First-principles data

Calculations on B₂Ga₂Al₃As₇ [No. 160] with DFT-r2SCAN yield an atomic volume of 20.3 A^3/atom.